First-principles data

transition-state theory on rev-vdW-DF2//r2SCAN+rVV10 (no better than guessing on published processes) run on Co(0001) (clean) vs. a-SiO₂ (4.1 OH nm⁻²), initial uptake of HfCl4 after the inhibitor aniline (100 Pa; a layer with a one-molecule gap in each cell wherever it stays), precursor pressure at the surface 10 Pa (remark: this method missed its lab check on sticking probabilities; first steps on ideal surfaces, not a film's selectivity; one patch of a glass that a learned potential made; the slab has a lower form; this approach missed its lab check on selectivity; uptake on Co(0001) may be too high) finished: log10 of the uptake rate on Co(0001) over that on SiO2 (150 °C) = 0.1, log10 of the uptake rate on Co(0001) over that on SiO2 (250 °C) = 0.4, log10 of the uptake rate on Co(0001) over that on SiO2 (350 °C) = 1.0